1. barium cadmium phosphide (Ba₃Cd₂P₄) (space group C2/m): r2SCAN+rVV10 average volume per atom 27 Å^3/atom
2. zirconium telluride (ZrTe₄) (space group P4/mcc): r2SCAN+rVV10 modulus of rigidity 25 GPa, Young modulus 58 GPa
3. Li₅SbO₅ (space group C2/c): DFT-r2SCAN D_calc 3.69 g/cm³, cohesive energy 4.28 eV per atom
4. intermetallic MnCuAl₂ (space group P4/mmm): DFT-r2SCAN enthalpy of formation -0.3 eV per atom
5. anatase-type zirconia: r2SCANh computed electronic band gap 5.4 eV; vs measured: ZrO2 (phase not stated): band gap = 5.8 eV (gate oxide)
6. CdSnSbAs (space group Cc): r2SCAN+rVV10, harmonic lowest phonon frequency at cell-doubling wave vectors from r2SCAN (negative values denote imaginary modes) 31 cm⁻¹, highest zone-centre mode frequency from r²SCAN, neglecting LO–TO splitting 221 cm⁻¹, frequency of the lowest-lying optic mode at the Brillouin-zone centre (r²SCAN, imaginary taken as negative) 36 cm⁻¹, average phonon frequency (r2SCAN) 128 cm⁻¹, zero-point energy EZP from r2SCAN phonons 23.7 meV/atom, upper bound over lower bound of the lowest forbidden phonon frequency range (DFT-r2SCAN, 1 if there is none) 1
7. SrPdTeO6 (space group P-31c): DFT-HSE06 computed electronic band gap 3.6 eV
8. Ca₅P₃O₁₂F (space group P6₃/m), temperature: 300: Boltzmann equation in PET-MAD, on a structure that the potential relaxed and DFT didn't proportion of lattice thermal conductivity due to interband phonon tunnelling at 300 K (Boltzmann transport, machine-learned interatomic potential) 51.00 %, four-phonon scattering fraction for heat-carrying phonons at 300 K (BTE, MLIP) 17.3 %, phonon MFP at 50% of cumulative κL at 300 K from the Boltzmann transport equation with an MLIP 2.9 nm, lattice thermal conductivity along the a axis at 300 K from the Boltzmann transport equation with a machine learning interatomic potential 1.31 W/mK, lattice thermal conductivity along the b axis at 300 K from the Boltzmann transport equation with a machine-learning potential 1.31 W/mK, lattice thermal conductivity along the c axis at 300 K (BTE, MLIP) 1.50 W/mK; vs measured: thermal conductivity = 2 W/(m K) (fluorapatite), thermal conductivity = 2 W/(m K) (single crystal, along c)
9. Rb₂GeS₃ (space group C2/m): DFT-r2SCAN enthalpy of formation -1.1 eV per atom
10. lanthanum manganese ruthenium silicide (La₄Mn₃RuSi₄) (space group P4̄m2): r2SCAN+rVV10 (remark: the magnetic order is undecided) total magnetic moment per atom 0.2 μB/atom
11. yttrium ruthenium oxide (Y₃RuO₆) (space group R3̄): DFT-r2SCAN (remark: without scattering by spins) lattice thermal conductivity along the a axis at 300 K from the Boltzmann transport equation with r2SCAN 8.31 W/mK, BTE-calculated b-direction phonon thermal conductivity κph at 300 K in r2SCAN 8.31 W/mK, phonon thermal conductivity along the c axis at 300 K from r2SCAN Boltzmann transport calculations 6.19 W/mK, directionally averaged lattice thermal conductivity κl at 300 K for a monoisotopic composition (Peierls–Boltzmann equation, r2SCAN) 7.63 W/mK, r2SCAN-BTE phonon thermal conductivity at 300 K, maximised over all directions 8.31 W/mK
12. intermetallic Sr₂Ga₃Sn (space group P6/mmm): DFT-r2SCAN computed electronic band gap 0.0 eV